DFT results

NbRuCo2 [No. 38] was studied in r²SCAN-L (remark: doubtful: it includes the strain energy of another functional's geometry), where its formation energy equals -0.08 eV/atom.

InSnBi [I4mm] was studied in MACE-MPA-0 (machine-learned potential) (remark: doubtful: it relaxed to a cell whose proportions differ from the given one's by over 8%), where its formation energy equals 0.04 eV/atom.

Within WC, InAl5P3Sb3 [P3m1] (remark: doubtful: it includes the strain energy of another functional's geometry) is found to have a formation energy of -0.24 eV/atom.

LuZnSbO [No. 129] was studied in WC (remark: doubtful: it includes the strain energy of another functional's geometry), where its formation energy equals -1.64 eV/atom.

Within RPA@r²SCAN, Ta3Pt2 [No. 139] is found to have a formation energy of -0.52 eV/atom.

Within r²SCAN, ZnSnO2 [No. 59] is found to have a formation energy of -1.18 eV/atom.

Within HSE06, Sr2Zn4GeSi3 [No. 115] (remark: doubtful: it includes the strain energy of another functional's geometry) is found to have a formation energy of -0.29 eV/atom.

LiNbRhGa [No. 216] was studied in rSCAN, where its formation energy equals -0.57 eV/atom.

Within r²SCAN, Pb6SnO8 [No. 225] is found to have a formation energy of -1.22 eV/atom.

Bi2SbSe4 [No. 74] was studied in r²SCAN+SOC (remark: doubtful: it includes the strain energy of another functional's geometry), where its formation energy equals -0.22 eV/atom.

SrPbH6 [No. 148] was studied in PBEsol, where its formation energy equals 0.15 eV/atom.

MgZr2ScRu2 [No. 139] was studied in PBEsol, where its formation energy equals -0.41 eV/atom.

CrMo3C2N2 [No. 156] was studied in PBEsol, where its formation energy equals -0.38 eV/atom.

Within WC, Pt2Ti3Si4 [No. 156] (remark: doubtful: it includes the strain energy of another functional's geometry) is found to have a formation energy of -0.48 eV/atom.

V6PdSn [No. 143] was studied in HSE06, where its formation energy equals -0.13 eV/atom.

GaB2As2Sb [No. 44] was studied in LDA (remark: doubtful: it includes the strain energy of another functional's geometry), where its formation energy equals 0.16 eV/atom.

MgNi5Sn [No. 123] was studied in BLYP, where its formation energy equals -0.08 eV/atom.

Within r²SCAN+SOC, HfPd6Al [Amm2] (remark: doubtful: it includes the strain energy of another functional's geometry) is found to have a formation energy of -0.76 eV/atom.

Within PBEsol, Sc4CoPd2Zn [No. 166] is found to have a formation energy of -0.62 eV/atom.

Within PBEsol, LaAg5S4 [No. 12] is found to have a formation energy of -0.55 eV/atom.

C16H10CdN4O2 [No. 2] was studied in HSE06+D3(BJ), where its formation energy equals -0.09 eV/atom.

Within PBEsol, Ti5Cu4Al [No. 123] is found to have a formation energy of -0.14 eV/atom.

Within PBEsol, CaZn5Se6 [No. 12] is found to have a formation energy of -0.66 eV/atom.

Within optB86b-vdW, FeSnSi2 [Cmcm] (remark: doubtful: it includes the strain energy of another functional's geometry) is found to have a formation energy of -0.03 eV/atom.

Rh2Pt2Ni3Al7 [No. 123] was studied in MACE-MPA-0 (machine-learned potential), where its formation energy equals -0.86 eV/atom.

CrSn2 [No. 180] was studied in PET-OMat-S (machine-learned potential), where its formation energy equals 0.37 eV/atom.

Within r²SCAN, PtAg3Au3In5 [No. 156] is found to have a formation energy of -0.06 eV/atom.

Within r²SCAN, HfTa3C2 [No. 12] is found to have a formation energy of -0.72 eV/atom.

RuTi3Al4 [P4/mmm] was studied in BLYP (remark: doubtful: it includes the strain energy of another functional's geometry), where its formation energy equals -0.41 eV/atom.

Within OFR2, VPt2S6 [No. 164] (remark: doubtful: it includes the strain energy of another functional's geometry) is found to have a formation energy of -0.62 eV/atom.

Zn2LaBiO6 [No. 148] was studied in HSE06, where its formation energy equals -1.80 eV/atom.

CuHgInTe3 [No. 8] was studied in MACE-MPA-0 (machine-learned potential), where its formation energy equals -0.26 eV/atom.